Computed values

According to RPBE//rev-vdW-DF2, the reaction Ni(CH2CHCH)* → Ni* + CH2CHCH* on Ni(111) has an activation energy (E$_a$) relative to the adsorbed reactant state of 0.30 eV. According to r²SCAN+rVV10//rev-vdW-DF2, the reaction cyclo[CH(SiH3)CHCHCHCH]* → cyclo[CH(SiH2)CHCHCHCH]* + H* on Si-terminated hexagonal MoSi2(10-11) (remark: the same calculation in rev-vdW-DF2 missed its lab check; the saddle is mainly another motion than the bond's breaking) has an activation energy (E$_a$) relative to the adsorbed reactant state of 0.56 eV and a transition-state energy referenced to the vapour-phase reactant of -0.80 eV. According to RPBE//rev-vdW-DF2, the reaction Rh(acac)(cod)* → Rh(cyclo[CH2CH2CHCHCH2CHCHCH])(acac)* + H* on Rh(111) precovered with 5.7 NH per nm² (1.57 nm² cell, acac: acetylacetonate, cod: 1,5-cyclooctadiene) (remark: the reactant is unbound in this method, so this means little) has an activation energy (E$_a$) relative to the adsorbed reactant state of 3.74 eV. According to r²SCAN+rVV10//rev-vdW-DF2, the formation of Mo(NH$_2$)F$_6$* and H* from Mo(NH$_3$)F$_6$* on the Mo/N-terminated β-Mo$_2$N(001) slab (remark: the same calculation in rev-vdW-DF2 missed its lab check; may include the slab's own magnetism; the barrier may be too low, as DFT didn't follow the whole path) has an activation energy (E$_a$) relative to the adsorbed reactant state of 2.04 eV. According to RPBE//rev-vdW-DF2, loss of one H atom from adsorbed C$_2$H$_5$ to the surface, forming CH$_3$CH* and H*, on Si-terminated WSi$_2$(112) in the tetragonal phase (remark: the barrier may be too low, as DFT didn't follow the whole path) has an activation energy (E$_a$) relative to the adsorbed reactant state of 1.80 eV. According to RPBE//rev-vdW-DF2, BN* dissociation to B* and N* on the Mo(110) surface has an activation energy (E$_a$) relative to the adsorbed reactant state of 1.31 eV. At the RPBE//rev-vdW-DF2 level, the conversion of Al(N(CH$_3$)$_2$)I2(ad) to Al(N(CH$_3$)$_2$)I(ad) + I(ad) on the mixed Al/Sc termination of Al$_3$Sc(111) shows an activation energy (E$_a$) relative to the adsorbed reactant state of 0.12 eV and a transition-state energy referenced to the vapour-phase reactant of -0.84 eV. At the RPBE//rev-vdW-DF2 level, SiHF$_3$* → SiHF$_2$* + F* on the Si/Ti-terminated C54-TiSi$_2$(131) surface (lattice parameters a < b < c) (remark: the barrier may be too low, as DFT didn't follow the whole path) shows an activation energy (E$_a$) relative to the adsorbed reactant state of 0.05 eV and a transition-state energy referenced to the vapour-phase reactant of -0.42 eV. According to optB88-vdW//rev-vdW-DF2, cyclo[CH$_2$CH$_2$CHCHCH]* → CpH* + H* on Ru(10$\bar{1}$1) (remark: the same calculation in rev-vdW-DF2 missed its lab check) has an activation energy (E$_a$) relative to the adsorbed reactant state of 0.15 eV. At the RPBE//rev-vdW-DF2 level, the reaction Ru(C6H6)* → Ru* + C6H6* on Ru/Si-terminated CsCl-type RuSi(110) (remark: only an estimate, as no saddle converged; the top lies below the separated reactants or products) shows an activation energy (E$_a$) relative to the adsorbed reactant state of 1.87 eV. At the r²SCAN+rVV10//rev-vdW-DF2 level, the loss of one H atom from adsorbed CH$_3$NCH$_2$O to the Cu(111) surface, leaving CH$_3$NCHO* and H* (remark: the same calculation in rev-vdW-DF2 missed its lab check) shows an activation energy (E$_a$) relative to the adsorbed reactant state of 0.72 eV. According to rev-vdW-DF2, splitting of CHCNCH* into co-products CHNC* and CH* on the (111) face of iridium (remark: this method missed its lab check) has an activation energy (E$_a$) relative to the adsorbed reactant state of 1.19 eV. According to RPBE//rev-vdW-DF2, the conversion of cyclo[CH$_2$CH$_2$CHCHCH] to cyclopentadiene and atomic hydrogen (all species adsorbed) on the cobalt/silicon-terminated (110) plane of CoSi$_2$ (remark: the barrier may be too low, as DFT didn't follow the whole path) has an activation energy (E$_a$) relative to the adsorbed reactant state of 0.82 eV. At the RPBE//rev-vdW-DF2 level, the reaction Ti(C2H5)Cl3* → TiCl3* + C2H5* on Al-terminated γ-TiAl(110) shows an activation energy (E$_a$) relative to the adsorbed reactant state of 0.61 eV. According to rev-vdW-DF2, the surface reaction SiCl$_3$F* → SiCl$_3$* + F* on the Ni-terminated δ-Ni$_2$Si(100) surface (axes b < a < c) (remark: this method missed its lab check; only an estimate, as no saddle converged) has an activation energy (E$_a$) relative to the adsorbed reactant state of 1.02 eV and a transition-state energy referenced to the vapour-phase reactant of 0.13 eV. At the RPBE//rev-vdW-DF2 level, *CH$_2$CHCHCH → *CHCHCHCH + *H on the N/Ti-terminated TiN(100) facet shows an activation energy (E$_a$) relative to the adsorbed reactant state of 1.41 eV. According to rev-vdW-DF2, the elementary step SiClF* + * → SiF* + Cl* on NiSi$_2$(111) with Si termination (remark: this method missed its lab check) has an activation energy (E$_a$) relative to the adsorbed reactant state of 0.25 eV. According to optB88-vdW//rev-vdW-DF2, *CH$_2$OH → *CHOH + *H on the Al/Ni-terminated NiAl(110) facet (remark: the same calculation in rev-vdW-DF2 missed its lab check) has an activation energy (E$_a$) relative to the adsorbed reactant state of 0.82 eV. According to optB88-vdW//rev-vdW-DF2, the reaction CHNH* → CNH* + H* on Si-terminated Mo3Si(110) (remark: the same calculation in rev-vdW-DF2 missed its lab check) has an activation energy (E$_a$) relative to the adsorbed reactant state of 1.09 eV. At the RPBE//rev-vdW-DF2 level, *CH$_2$NH$_2$ → *CH$_2$NH + *H on the Hf/N-terminated HfN(100) facet (remark: the program warned about an electronic state; the barrier may be too low, as DFT didn't follow the whole path) shows an activation energy (E$_a$) relative to the adsorbed reactant state of 1.26 eV. According to r²SCAN+rVV10//rev-vdW-DF2, *NH$_2$ → *NH + *H on the Al/Rh-terminated RhAl(110) facet (remark: the same calculation in rev-vdW-DF2 missed its lab check) has an activation energy (E$_a$) relative to the adsorbed reactant state of 0.99 eV. At the r²SCAN+rVV10//rev-vdW-DF2 level, the reaction SiI3N(CH3)2* → SiI2N(CH3)2* + I* on Si-terminated TiSi(210) (axes b < c < a) (remark: the same calculation in rev-vdW-DF2 missed its lab check) shows an activation energy (E$_a$) relative to the adsorbed reactant state of 0.18 eV and a transition-state energy referenced to the vapour-phase reactant of -1.15 eV.